Simulation summary

r²SCAN predicts that Mg$_{8}$PdCu$_{2}$ (Immm) has an interband ε$_{2}$ at 0.5 eV of 115, an interband ε$_{2}$ at 0.75 eV of 56, an interband ε$_{2}$ at 1 eV of 29, an interband ε$_{2}$ at 1.25 eV of 17, an interband ε$_{2}$ at 1.5 eV of 14 and an interband ε$_{2}$ at 2 eV of 24.
r²SCAN gives LiGaRh$_{4}$O$_{8}$ (F$\bar{4}$3m) a bulk modulus divided by modulus of rigidity of 2.77, a longitudinal elastic wave velocity (v$_{l}$) of 6.19 km/s, a transverse sound velocity of 3.06 km/s, an average elastic wave velocity v$_{m}$ of 3.43 km/s, a Θ$_{D}$ of 462 K and a lower limit of lattice thermal conductivity of 1.4 W m-1 K-1.
r²SCAN+rVV10 predicts that InNF (C2/m) (remark: elastically unstable) has a C$_{46}$ of 0.6 GPa.
r²SCAN+rVV10 gives C$_{24}$H$_{42}$Br$_{2}$N$_{2}$S$_{2}$Si$_{2}$ (P$\bar{1}$) a 2p orbital population per N atom (occupied states) of 3.5, an occupied N 2p band centre relative to the VBM of -3.89 eV, a 1s orbital population per H atom (occupied states) of 0.7, an occupied H 1s band centre relative to the VBM of -4.51 eV, a 3p orbital population per Si atom (occupied states) of 1.7 and an occupied Si 3p band centre relative to the VBM of -3.23 eV.
r²SCAN gives Sr$_{5}$Zn$_{2}$Al (I4/mcm) a calculated electronic band gap of 0.00 eV.
r²SCAN gives MgZrAgSn (Pmmm) a 4d orbital population per Zr atom (occupied states) of 3.5, a zirconium 4d band centre (filled states only, Fermi level at zero) of -1.94 eV, a 4d orbital population per Ag atom (occupied states) of 9.8, a silver 4d band centre (filled states only, Fermi level at zero) of -5.21 eV, a 5s orbital population per Sn atom (occupied states) of 1.5 and a tin 5s band centre (filled states only, Fermi level at zero) of -8.03 eV.
r²SCAN + SOC predicts that SrYbI$_{2}$F$_{2}$ (P4mm) has a valence-band spin splitting of 31 meV and a spin splitting of the conduction band of 0.00 meV.
r²SCAN gives Ba2Pd6ZnB (R-3m) an average imaginary part of the interband relative permittivity (800–2500 nm) of 20.
HSE06 gives C$_{13}$H$_{16}$O$_{3}$Si (Cc) a calculated smallest direct band-gap energy E$_{g}$,dir of 3.91 eV and a calculated electronic band gap E$_{g}$ with SOC included of 3.89 eV.
r²SCAN gives MoCo$_{2}$Ir (Cmcm) a Mo 4d partial density of states at the Fermi level per eV per Mo atom of 0.35, a Co 3d partial density of states at the Fermi level per eV per Co atom of 0.49 and an Ir 5d partial density of states at the Fermi level per eV per Ir atom of 0.36.
r²SCAN gives CrRhPt$_{2}$ (I4/mmm) an interband ε$_{2}$ at 3 eV of 19 and an interband ε$_{2}$ at 5 eV of 5.8.
r²SCAN predicts that Ca$_{2}$Pd$_{3}$P$_{3}$ (Immm) has a C$_{44}$ of 57.0 GPa, a C$_{55}$ of 42.1 GPa and a C$_{66}$ of 40.9 GPa.